First-principles data

At the r²SCAN level, Rb2SnCd2Te4 (C2/m) (on the lattice of Rb2SnZn2Te4) shows a mean distance to the nearest neighbour of 3.021 Å and a mean distance from the Cd site to its 4 nearest neighbours of 2.858 Å.
At the r²SCAN level, La2Al3Ge (P-6m2) (on the lattice of Sr2Al3Ge) shows a mean distance to the nearest neighbour of 2.855 Å and a mean distance from the La site to its 12 nearest neighbours of 3.504 Å.
At the HSE level, β-hafnium molybdate ((001) plane strained biaxially by +2%, remaining dimensions unchanged) shows a mean distance to the nearest neighbour of 1.825 Å, a shortest distance from Hf to its first shell of neighbours of 2.153 Å and a longest distance from Hf to its first shell of neighbours of 2.361 Å.
According to HSE, AgLaLi2P2 (P-3m1, #164) (uniaxial [0001] strain of +3%, laterally clamped) has a mean distance to the nearest neighbour of 2.667 Å, a shortest distance from P to its first shell of neighbours of 2.570 Å and a longest distance from P to its first shell of neighbours of 3.057 Å.
According to r²SCAN, AlB2-type manganese diboride (P6/mmm, #191) (uniaxial [1-100] strain of +1.5%, laterally clamped) has a mean distance to the nearest neighbour of 1.930 Å, a shortest distance from B to its first shell of neighbours of 1.743 Å and a longest distance from B to its first shell of neighbours of 1.758 Å.
At the r²SCAN level, CdK2S4Sn (C2, #5) (uniaxial [010] strain of +1.6%, laterally clamped) shows a mean distance to the nearest neighbour of 2.616 Å, a shortest distance from K to its first shell of neighbours of 3.054 Å and a longest distance from K to its first shell of neighbours of 3.579 Å.
According to r²SCAN, stannite-type Cu2HgSnTe4 (shear strain of +1.5% between the [110] and [001] directions) has a mean distance to the nearest neighbour of 2.641 Å, a shortest distance from Hg to its first shell of neighbours of 2.847 Å and a longest distance from Hg to its first shell of neighbours of 2.848 Å.
According to GGA-PBEsol, AlGa2Rh3 (P4/mmm, #123) (lattice fixed to that of Co3Ga2Al) has a mean distance to the nearest neighbour of 2.452 Å and a mean distance from the Rh site to its 8 nearest neighbours of 2.454 Å.
According to rVV10, Pt4SSe3Te4 (Cm, #8) (lattice fixed to that of Sn4Te4SSe3) has a mean distance to the nearest neighbour of 2.679 Å and a mean distance from the Pt site to its 6 nearest neighbours of 2.738 Å.
According to HSE, BaNNbO2 (P4mm, #99) (lattice fixed to that of SrNbNO2) has a mean distance to the nearest neighbour of 2.062 Å and a mean distance from the Ba site to its 8 nearest neighbours of 2.781 Å.
At the r²SCAN level, RbPtO6Br (P312) (on the lattice of RbPtO6I) shows a mean distance to the nearest neighbour of 2.000 Å and a mean distance from the Br site to its 6 nearest neighbours of 1.869 Å.
At the HSE level, Al4As2PSb (I-4, #82) (lattice fixed to that of Ga4As2PSb) shows a mean distance to the nearest neighbour of 2.445 Å and a mean distance from the Al site to its 4 nearest neighbours of 2.488 Å.
At the r²SCAN level, CSc3 (P63/mcm, #193) (lattice fixed to that of Sc3O) shows a mean distance to the nearest neighbour of 2.229 Å and a mean distance from the C site to its 6 nearest neighbours of 2.229 Å.
According to HSE, LuAlCO (R-3m) (on the lattice of ScAlCO) has a mean distance to the nearest neighbour of 1.961 Å and a mean distance from the Lu site to its 6 nearest neighbours of 2.284 Å.
At the r²SCAN level, L12 Pt3Ti (lattice fixed to that of HfPt3) shows a mean distance to the nearest neighbour of 2.833 Å and a mean distance from the Ti site to its 12 nearest neighbours of 2.833 Å.
According to r²SCAN, C2Nb2Ta (Immm, #71) (lattice fixed to that of ZrNb2C2) has a mean distance to the nearest neighbour of 2.216 Å and a mean distance from the Ta site to its 4 nearest neighbours of 2.283 Å.